Computed values

formula  symmetry  theory  result  lab value
SrGeSe2  Pmc21, orthorhombic  PET-OMat-S (machine-learned potential)  G_Hill 20.81 GPa; Young's modulus (Voigt–Reuss–Hill average) 51.87 GPa; highest Γ-point phonon frequency of the simulation cell 244.5 cm⁻¹; Poisson's ratio (Voigt–Reuss–Hill average) 0.246; vL (polycrystal) 3.553 km/s; shear sound speed (polycrystalline) 2.061 km/s  -
CsMg2Cd2As3  Pmmm, orthorhombic  SevenNet-l3i5 (machine-learned potential)  G_Hill 11.20 GPa; Young's modulus (Voigt–Reuss–Hill average) 28.53 GPa; Poisson's ratio (Voigt–Reuss–Hill average) 0.274; vL (polycrystal) 2.792 km/s; shear sound speed (polycrystalline) 1.557 km/s; Debye temperature derived from elastic moduli 169.2 K  -
TaFe4Au  F-43m, cubic  EAM (force field)  G_Hill 83.85 GPa; Young's modulus (Voigt–Reuss–Hill average) 221.2 GPa; C11 300.5 GPa; C12 155.0 GPa; C44 92.21 GPa; Poisson's ratio (Voigt–Reuss–Hill average) 0.319  -
anatase TiO2  -  GGA-PBEsol  G_Hill 57.55 GPa; Young's modulus (Voigt–Reuss–Hill average) 156.8 GPa; relative energy vs. the Pbcn polymorph -12.98 meV/atom; Poisson's ratio (Voigt–Reuss–Hill average) 0.362; vL (polycrystal) 8.273 km/s  TiO2 (P42/mnm): Poisson's ratio = 0.28 (296 K, purity 99.6%, sample density 4.01 g/cm3); TiO2 (rutile, P42/mnm): shear modulus = 108.1 GPa (isotropic polycrystalline average), longitudinal speed of sound = 9.262 km/s (single crystal, 298 K, Hill average from single-crystal constants, ultrasonic pulse); TiO2 (tetragonal): Young's modulus = 283 GPa